First-principles data

Task: estimate the r²SCAN+rVV10 result for SiH2(NHtBu)2 adsorbed on bare Pd(111) (coverage 0.61 per nm², reacted: split into SiC8H20N2 (on Pd) and 2 × H (on Pd), 2 Si-H bonds opened).
Answer: nonlocal dispersion term of the adsorption energy -1.02 eV